DFT results

strontium calcium hafnium oxide SrCaHf3O8 [Cm] by SOGGA (remark: doubtful) => hole effective mass (harmonic mean over directions) 2.333 m0
barium calcium telluride Ba2CaTe3 [P-3m1] by mBJ => hole effective mass (harmonic mean over directions) 0.510 m0